Crystal & Space group & System & Method & Remark & Result \\
\hline
gaseous YBr2(NH2) & - & name: amidodibromoyttrium & ωB97M-V without VV10//ωB97X-D3(BJ) & - & dipole moment 2.64 D \\
pair of neutral Mg and Re atoms in vacuum & - & lowest electronic state found, the interaction energy over the bare nuclei's repulsion & scalar-relativistic r2SCAN & not checked against measurements; lacks spin-orbit coupling, which matters here & screening function Φ(R = 0.9 Å) 0.0116; screening function Φ(R = 1 Å) 0.00839; screening function Φ(R = 1.1 Å) 0.00603; screening function Φ(R = 1.2 Å) 0.00429; screening function Φ(R = 1.3 Å) 0.00309; screening function Φ(R = 1.4 Å) 0.00227 \\
InGaZnO4 (amorphous, low density, 4.75 g/cm³) & - & Ga atom (bonded to 4 O; 3.97 Å from the defect) at an O vacancy holding one H (charge +1; as H on metal; the missing O was bonded to 1 Ga and 2 Zn; nearest metals Ga at 1.8 Å, Zn at 2.1 Å, Zn at 2.8 Å, In at 3.1 Å and Ga at 3.7 Å) & HSE06 on r2SCAN geometries & such values missed their lab check; a learned potential made the glass & gallium-71 quadrupolar coupling C_Q 35.3 MHz \\
monoclinic HfO2 & - & Sn substituting for Hf complexed with an interstitial F atom, charge -3, atom: F with 3 Hf at 2.19 to 2.73 Å, 8 O at 2.33 to 2.82 Å and 1 Sn at 2.52 Å, part of the defect & r²SCAN & - & F Bader charge q (ground state) -0.81 e \\
gaseous SbOBr & - & name: bromooxoantimony & ωB97M-V//ωB97X-D3(BJ) & - & proportion of O 2p character in the vertically ionised molecular orbital 73 %; proportion of Br 4p character in the vertically ionised molecular orbital 16 %; proportion of Sb 5s character in the vertically ionised molecular orbital 5 %; RMS radius of the vertically ionized orbital 1.7 Å \\
diamond cubic Si & - & substitutional Ga complexed with substitutional Pt, net spin 0 μB at charge +1 and 1 μB at charge 0 & HISS & such barriers missed their lab check, and real ones can be far lower & Marcus barrier for conduction-band electron capture by the +1 charge state 0.79 eV; non-radiative hole-capture barrier by Marcus theory, starting from charge state 0 0.19 eV \\
amorphous SiO2 substrate (OH density 4.1/nm²) after the Ru(tmm)(CO)3 precursor chemisorbs on O-H* without ligand loss to give O-Ru(CO)3(tmm·H)* & - & reaction Ru(CO)3(tmm·H)* + H2 → Ru(CO)2(tmm·H)(H2)* + CO, 1.45 nm² cell, gas at 10 Pa & transition-state theory on r2SCAN+rVV10 & not checked against measurements; a lower path may exist; one patch of a glass that a learned potential made; the ligand could probably leave far faster unaided; the slab has a lower form; with estimated vibrations & log10 of the frequency factor for reaction of the adsorbed molecule in s⁻¹ at 250 °C 11.9; log10 of the first-order rate constant for reaction of the adsorbed species, in s⁻¹, at 250 °C -3.6 \\
reaction MoF* → Mo* + F* on Mo(110) precovered with 10.7 F per nm² & - & 1.12 nm² cell & rev-vdW-DF2 & this method missed its lab check on clean surfaces' barriers; the layer has a lower arrangement that the search missed; the saddle has no imaginary mode on a rigid slab; the layer rearranges into a higher form than its reference, and a lower one may exist & transition-state destabilisation relative to the clean surface, both energies referenced to the gas (positive = less stable) 0.57 eV \\
bare Ru(0001) slab & - & (1,3-cyclohexadiene)(p-cymene)ruthenium adsorbed on a full inhibitor layer of butanethiol (bound by BuSH → C4H9S* + ½ H2; 5.7 per nm²), 1.57 nm² cell, gas at 10 Pa & transition-state theory on rev-vdW-DF2//r2SCAN+rVV10 & not checked against measurements; with estimated vibrations & log10 of the fractional coverage of physisorbed or chemisorbed intact molecules in equilibrium with the gas at 250 °C, not counting reactions -10.3 \\
polar orthorhombic (Pca21) Hf0.5Zr0.5O2 with Al on 6.25% of the cation sites, Si on 3.12% of the cation sites and compensating vacancies on 1.56% of the O sites & - & stress-free, one quasi-random Zr15Hf14Al2SiO63 cell, lowest unconstrained path found for polarization reversal in 32 formula units & HSE06 on r2SCAN+rVV10 geometries & not checked against measurements; the polar phase is strongly distorted & transition-state energy for polarization switching, relative to the initial polar state 16.5 meV per formula unit \\
tetragonal (P42/nmc) Hf0.5Zr0.5O2 with Al on 12.5% of the cation sites and Ta on 12.5% of the cation sites & - & stress-free, one quasi-random Hf12Zr12Al4Ta4O64 cell & r²SCAN & not checked against measurements; the tetragonal cell is distorted, and is tetragonal only on average & shortest cell edge in the pseudocubic setting 5.025 Å; intermediate pseudocubic lattice parameter 5.059 Å; max(apc, bpc, cpc) 5.254 Å \\
amorphous multicomponent oxide with In, Ga and Zn cations in a mole ratio of 1:2:1 & - & O atom (bonded to 3 In and 1 Zn; 2.93 Å from the defect) at an O vacancy (charge 0; the missing O was bonded to 3 In and 1 Ga; nearest metals In at 1.3 Å, Ga at 2.0 Å, In at 2.4 Å, In at 2.5 Å and Zn at 3.1 Å) & r²SCAN & such values missed their lab check; a learned potential made the glass & oxygen-17 quadrupolar coupling C_Q 2.36 MHz; asymmetry ηQ of the quadrupole coupling tensor 0.62 \\
Sn-doped tetragonal ZrO2 (P42/nmc) with 25% of the cation sites substituted & - & stress-free, one quasi-random Zr24Sn8O64 cell & r2SCAN+rVV10 & the tetragonal cell is distorted, and is tetragonal only on average & average effective coordination number of Sn 5.7; d_mean(Sn), bond length 2.059 Å; average effective coordination number of Zr 6.3; d_mean(Zr), bond length 2.139 Å; average effective coordination number of O 3.1; d_mean(O), bond length 2.119 Å \\
atomic H adsorbed on bare monoclinic ZrO2(-111) & - & coverage 0.75 per nm² & r2SCAN+rVV10 & not checked against measurements; a self-trapped state could be lower; the gap nearly closes, so it's sensitive to the cell and method & binding energy to the surface (negative if bound) -1.33 eV; adsorption energy referenced to half a gas-phase H2 molecule 1.00 eV \\
gaseous HfCl3(NHtBu) & - & - & PBE0-D3(BJ) & - & dipole moment 3.42 D; HOMO energy, E_HOMO -7.60 eV; calculated ε_LUMO − ε_HOMO 6.10 eV; E_ZPVE 370.5 kJ mol⁻¹; S°(298 K) 492 J/(mol K); calculated harmonic wavenumber of the strongest IR absorption band 1246 cm-1 \\
Al2Lu & Fd-3m & Al-Lu divacancy & GGA-PBEsol & the same calculation in r2SCAN missed its lab check on diffusion in compounds & effective formation energy at 300 °C and exact stoichiometry 3.40 eV \\
pair of neutral Rh and Cs atoms in vacuum & - & lowest electronic state found, classical scattering by the repulsive part of the potential, by centre-of-mass energy & scalar-relativistic MP2 & not checked against measurements; far from CCSD(T), as second order isn't enough & momentum-transfer cross section at 100 eV 5.25 Å² \\
the gas-phase dissociative electron attachment e⁻ + ZrCp(NH2)2 → Zr(NH2)2 + Cp⁻ & - & - & PBE0-D3(BJ)//ωB97X-D3(BJ) & not checked against measurements; a ground state's spin is unsure & minimum energy thermochemically required for the reaction at 0 K 2.80 eV \\
corundum (Al2O3) & - & C substituting for Al, charge 0, spin 1/2, about C3 symmetry, nucleus: O with 3 Al at 1.76 to 1.86 Å, 2.63 Å from the atom with the most spin, mean of 3 alike & DD-PBE0 on HSE06 geometries & - & a_iso(¹⁷O) -5.52 MHz; anisotropic ¹⁷O hyperfine coupling constant b (A∥ = a + 2b) -2.31 MHz; ¹⁷O quadrupole coupling constant 3.40 MHz; net spin within the atom's Voronoi cell 0.014 electrons \\
H2Se adsorbed on Ir(111), with a quarter layer of O in fcc hollows (2×2) & - & coverage 0.98 per nm², intact & rev-vdW-DF2 & - & length of the shortest adsorbate-to-surface Se-Ir bond 2.48 Å \\
N substituting for O near the a-HfO2/a-InGaZn4O7 interface & - & 6.7 Å into the amorphous InGaZn4O7 from interface 1 & HSE & one site in one model; includes a wider rearrangement of the stack; this method missed its lab check & +3/+2 trap level above the valence band edge of amorphous InGaZn4O7 1.24 eV \\
Mg-Ge co-doped wurtzite AlN with 16.7% Mg and 16.7% Ge on the cation sites & - & stress-free, one quasi-random Al32Mg8Ge8N48 cell & r²SCAN & the same calculation in r2SCAN+rVV10 missed its lab check & thickness-extensional coupling factor squared, k_t² 5.4 % \\
BaTiO3 (perovskite) & - & (001) film at -3% biaxial strain, space group P4mm & r2SCAN+rVV10 & not checked against measurements & effective CN of Ti atoms 5; greatest distance of any Ti atom from its ideal site 0.23 Å; greatest distance of any O atom from its ideal site 0.05 Å \\
GaN(0001) surface terminated by OH on three quarters of the top Ga and by H2O on the remaining quarter & - & reaction O-H* + SiMe3(NMe2) → O-SiMe3* + HNMe2 (SiMe3(NMe2) = (dimethylamino)trimethylsilane), 1.05 nm² cell, gas at 10 Pa & transition-state theory on ωB97M-V//r2SCAN+rVV10 & r2SCAN+rVV10 missed its lab check on sticking probabilities; the polar slab has an unscreened field; the saddle may be that of another motion; the slab has a lower form; with estimated vibrations & log10(net TOF / s⁻¹) at 150 °C, without competing reactions -14.7; log10(net TOF / s⁻¹) at 250 °C, without competing reactions -12.9; log10(net TOF / s⁻¹) at 350 °C, without competing reactions -11.6; log10(net TOF / s⁻¹) at 450 °C, without competing reactions -10.7 \\
clean RuAl(110) surface & - & C atom (bonded to 3 C, and to Ru of the surface) of intact adsorbed Ru(EtCp)2, coverage 1.00 per nm² & RPBE ΔSCF on r2SCAN+rVV10 geometries & not checked against measurements; partly dissociated, with a bond stretched by over 18%; at best metastable, as a reacted form is lower & core-level C 1s binding-energy shift (relative to C bonded to 3 C and Ru in gaseous Ru(EtCp)2, after adding the adsorbate-free surface's work function) -0.95 eV \\
interstitial O in amorphous In-Ga-Zn oxide (In:Ga:Zn = 1:3:2) & - & at a site where it rests at charge 0 as a peroxide ion, with O bonded to Zn at 2.06 Å, In at 2.16 Å, Zn at 2.17 Å, and O bonded to Zn at 1.94 Å, Zn at 1.99 Å & r²SCAN & a learned potential made the glass; not checked against measurements, and a related check on crystals missed; a single hole may be bound too weakly; one site in one model & effective U of the defect 0.09 eV \\
niobium phosphide NbP2 & C2/m & - & RPBE//rev-vdW-DF2 & not checked against measurements & harmonic Gibbs free energy of formation at 200 °C from solid Nb and black phosphorus -0.670 eV atom⁻¹; harmonic Gibbs free energy of formation at 300 °C from solid Nb and black phosphorus -0.664 eV atom⁻¹; harmonic Gibbs free energy of formation at 400 °C from solid Nb and black phosphorus -0.657 eV atom⁻¹ \\
one Kr atom on free-standing monolayer h-BN with a ten-atom hole (two fused rings) whose 8 rim atoms each carry one H & - & the relaxed defect's two sides differ, and one is called the upper & transition-state theory on rev-vdW-DF2 on r2SCAN+rVV10 geometries & not checked against measurements; rough, by a factor of ten or more; no tunnelling & log10 of the permeation rate per pore in s⁻¹ from the gas at 1 bar and 25 °C 1.3; log10 of the permeation rate per pore in s⁻¹ from the gas at 1 bar and 400 °C 4.1 \\
polar orthorhombic (Pca21) ZrO2 with Mg on 3.12% of the cation sites and compensating vacancies on 1.56% of the O sites & - & (001) film at -1% biaxial strain, one quasi-random Zr31MgO63 cell, single domain, axis 1 the long one and 3 along the polarization as counted from fluorite & GGA-PBEsol & not checked against measurements & stiffness tensor element c11 382 GPa; stiffness tensor element c22 370 GPa; stiffness tensor element c33 378 GPa; stiffness tensor element c23 134 GPa; stiffness tensor element c13 123 GPa; stiffness tensor element c12 165 GPa \\
gas-phase DEA channel GaCl2(OSiH3) + e⁻ → GaCl2⁻ + SiH3O & - & - & CCSD(T)//ωB97X-D3(BJ) & not checked against measurements & minimum energy thermochemically required for the reaction at 0 K 1.48 eV \\
Al–Ge co-doped polar o-phase Hf0.5Zr0.5O2 (Pca2_1) with Al on 6.25% and Ge on 3.12% of cation sites, compensated by vacancies on 1.56% of O sites & - & stress-free, one quasi-random Zr15Hf14Al2GeO63 cell, lowest unconstrained path found for polarization reversal in 32 formula units & r²SCAN & not checked against measurements & transition-state energy for polarization switching, relative to the initial polar state 18.5 meV per formula unit \\
zinc blende AlN with La on 25% of the cation sites & - & stress-free, one quasi-random Al36La12N48 cell & r²SCAN & not checked against measurements & energy difference from the wurtzite phase, E − E_wurtzite 152.5 meV per formula unit \\